Simulation summary

| Formula | Symmetry | Method | ν (Hill average) | Longitudinal wave velocity of the polycrystalline aggregate [km s⁻¹] | Transverse elastic wave velocity in the polycrystal [km s⁻¹] | θD^el [K] | observed |
|---|---|---|---|---|---|---|---|
| Nowotny–Juza LiZnP | - | PBEsol+D3 | 0.197 | 6.107 | 3.751 | 501.1 | - |
| rock-salt InN | Fm-3m | LDA | 0.261 | 6.245 | 3.550 | 510.7 | InN (P63mc): Debye temperature 660 K (calorimetric, fit over narrow temperature range, heat capacity Debye fit) |